{"compound": "Mn3Se2S", "space_group": "Cmcm", "method": "r²SCAN", "largest atomic moment [μB]": 4.30, "magnetisation [T]": 0.00, "lead of parallel spins over the best other order [meV per magnetic atom]": -191}
{"compound": "cubic TcH2", "space_group": "Fm-3m", "method": "r²SCAN", "formation energy [eV per atom]": 0.2}
{"compound": "C15b CaMgNi4", "method": "r²SCAN", "largest atomic moment [μB]": 0.38, "magnetisation [T]": 0.18, "size of the spin polarisation at Fermi level [%]": 43, "lead of parallel spins over the best other order [meV per magnetic atom]": 8}
{"compound": "orthorhombic Cs3Mo5S10Br3", "space_group": "Pmn21", "method": "r2SCAN+rVV10", "formation energy [eV per atom]": -1.2}
{"compound": "Hg2PtI6", "space_group": "P-1", "method": "optB86b-vdW", "calculated least direct gap [eV]": 1.40}
{"compound": "szmikite (MnSO4·H2O)", "system": "transition: Néel", "method": "r2SCAN+U fit to orders", "mean-field Néel temperature by the fit to orders [K]": 23, "Curie-Weiss temperature by the fit to orders [K]": -25, "magnon bandwidth by the fit to orders [meV]": 2, "magnon speed by the fit to orders [km/s]": 1.2, "observed": "Curie-Weiss temperature -26 K (powder, magnetic susceptibility)"}
{"compound": "tetragonal MgGa", "space_group": "I41/a", "method": "GGA-PBE", "magnetic moment [μB per atom]": 0.0}
{"compound": "hexagonal LiBaBi", "space_group": "P63/mmc", "method": "r2SCAN, harmonic", "lowest optical phonon at Γ (negative if imaginary) by r2SCAN [cm⁻¹]": 55, "highest phonon at Γ without the LO shift by r2SCAN [cm⁻¹]": 313, "lowest phonon among the waves that double the cell (negative if imaginary) by r2SCAN [cm⁻¹]": 31, "most imaginary phonon (negative, or 0 if there is none) by r2SCAN [cm⁻¹]": 0, "top of the phonon spectrum by r2SCAN [cm⁻¹]": 327, "mean phonon frequency by r2SCAN [cm⁻¹]": 137}
{"compound": "Sc3RhC4", "space_group": "C2/m", "method": "GGA-PBE", "formation energy [eV per atom]": -0.5}
{"compound": "tetragonal LiMgPS4", "space_group": "I-4", "method": "HSE", "calculated least direct gap [eV]": 4.08}
{"compound": "Ac4Cu3IrO12", "space_group": "C2/m", "method": "r²SCAN", "volume [Å³ per atom]": 13}
{"compound": "cubic ordered Hf0.5Ti0.5F3", "space_group": "Fm-3m", "method": "r²SCAN", "formation energy [eV per atom]": -3.7}
{"compound": "trigonal Re3BC", "space_group": "P-3m1", "method": "r²SCAN", "shear modulus [GPa]": 277, "Young's modulus [GPa]": 675}
{"compound": "niobium germanium carbide MAX phase", "space_group": "P63/mmc", "method": "r²SCAN", "magnetic moment [μB per atom]": 0.0}
{"compound": "hexagonal Co3Ni3BP2", "space_group": "P-62m", "method": "r²SCAN", "density [g/cm³]": 7.92, "energy above competing phases [meV/atom]": 67, "cohesive energy [eV/atom]": 4.92, "states at Fermi level [per eV per atom]": 0.58}
{"compound": "C15 TaCo2", "space_group": "Fd-3m", "method": "r²SCAN", "formation energy [eV per atom]": -0.1}
{"compound": "triclinic Sn2Mo3F13", "space_group": "P-1", "method": "GGA-PBE", "volume [Å³ per atom]": 18}
{"compound": "SbBO3", "space_group": "Pna21", "method": "DFT-LDA", "magnetic moment [μB per atom]": 0.0}
{"compound": "monoclinic GdNb3Te6", "space_group": "Cm", "method": "r²SCAN", "formation energy [eV per atom]": -0.8}
{"compound": "Ni2Mn3Ti3O12", "space_group": "R3", "system": "transition: Curie", "method": "r2SCAN+U fit to orders", "Curie-Weiss temperature by the fit to orders [K]": -32}
{"compound": "tetragonal Fe2ReO6", "space_group": "P42/mnm", "method": "r2SCAN+rVV10", "formation energy [eV per atom]": -1.7}
{"compound": "hexagonal Zr2Os3Al", "space_group": "P63/mmc", "method": "r²SCAN", "density [g/cm³]": 12.93, "energy above competing phases [meV/atom]": 71, "cohesive energy [eV/atom]": 7.06, "states at Fermi level [per eV per atom]": 0.85}
{"compound": "triclinic GeSbAs2Te", "space_group": "P1", "method": "vdW-DF3-opt2", "density [g/cm³]": 6.08, "energy above competing phases [meV/atom]": 61, "states at Fermi level [per eV per atom]": 0.02}
{"compound": "hexagonal YTa4Fe8", "space_group": "P6/mmm", "method": "r²SCAN", "remark": "the magnetic order is undecided", "largest atomic moment [μB]": 2.75, "magnetisation [T]": 0.00, "size of the spin polarisation at Fermi level [%]": 0.0, "lead of parallel spins over the best other order [meV per magnetic atom]": -3}